{"compound": "monoclinic BiSb2GaTe6", "space_group": "Cm", "system": "isolated sheet, 1-layer", "method": "PBEsol+D3(BJ)", "ionization energy [eV]": 4.88}
{"compound": "triclinic ZnBi2F12", "space_group": "P-1", "system": "isolated sheet, 1-layer", "method": "HSE06+D3(BJ)", "ionization energy [eV]": 12.16}
{"compound": "cubic Ba2MgSO6", "space_group": "Fm-3m", "system": "(110) surface, 5.5 Å thick film", "method": "HSE06@PBE", "ionization energy [eV]": 5.92}
{"compound": "stibnite (Sb2S3)", "system": "isolated sheet, 1-layer", "method": "HSE06@PBE", "ionization energy [eV]": 5.81}
{"compound": "TlSe-type KInS2", "system": "(101) surface, 12.6 Å thick film", "method": "DFT-r2SCAN", "ionization energy [eV]": 4.89}
{"compound": "monoclinic ordered Cd0.5Hg0.5S0.25Te0.75", "space_group": "Cm", "system": "(010) surface, 4.5 Å thick film", "method": "DFT-HSE06", "ionization energy [eV]": 5.80}
{"compound": "rhombohedral GaTe", "space_group": "R-3m", "system": "isolated sheet, 1-layer", "method": "rVV10", "ionization energy [eV]": 5.40, "experiment": "GaTe (C2/m): ionisation energy 4.95 eV"}
{"compound": "KLiCu2Cl4", "space_group": "I222", "system": "(100) surface, 12.7 Å film", "method": "HISS", "ionization energy [eV]": 7.12}
{"compound": "orthorhombic ScInZnSe3", "space_group": "Cmcm", "system": "(110) surface, 7.5 Å thick film", "method": "optPBE-vdW", "ionization energy [eV]": 5.55}
{"compound": "CsBr2", "space_group": "I4/mmm", "system": "(110) surface, 13.8 Å film", "method": "WC", "ionization energy [eV]": 5.41}
{"compound": "Hf2TiSe6", "system": "isolated sheet", "method": "DFT-PBEsol", "ionization energy [eV]": 5.55}
{"compound": "AlBiS2", "space_group": "R-3m", "system": "(11-20) surface, 7.0 Å film", "method": "mBEEF", "ionization energy [eV]": 4.91}
{"compound": "rhombohedral Cd2In2O5", "space_group": "R3m", "system": "(11-20) surface, 3.5 Å thick film", "method": "HSEsol+SOC", "ionization energy [eV]": 6.64}
{"compound": "monoclinic ordered In0.5Al0.5P0.25Sb0.75", "space_group": "Cm", "system": "(010) surface, 8.7 Å thick film", "method": "DFT (LDA)", "ionization energy [eV]": 5.10}
{"compound": "orthorhombic SnO2", "space_group": "Pnma", "system": "(001) surface, 5.6 Å thick film", "method": "HISS", "ionization energy [eV]": 9.66, "experiment": "SnO2 (P42/mnm): ionisation energy 7.9 eV"}
{"compound": "monoclinic Mg2CdO3", "space_group": "Cc", "system": "(010) surface, 10.1 Å thick film", "method": "DFT-HSE06", "ionization energy [eV]": 6.30}